DFT results

## non-crystalline InGaZnO$_4$ formed by cooling at 270 kelvin per picosecond, Ga atom (bonded to 4 O at 1.83 to 1.89 Å) (the higher in coupling of 2 such), defect-free quenched configuration #4
HSE06 on r2SCAN geometries results
remark: such values missed their lab check; a learned potential made the glass
C_Q (e²qQ/h) of ⁷¹Ga: 14.2 MHz